Computed values

Calculations on the (010) surface of CsAsH2 [Cm] (14.8 Å film) with SCAN+rVV10 yield an electron affinity of 1.45 eV.
Calculations on a (010)-oriented slab of MgCdZnTe<sub>3</sub> (thickness ≈ 9 Å, indices referred to the ordered cell, Se substituted for the outermost Te) with r²SCAN yield an electron affinity of 3.75 eV.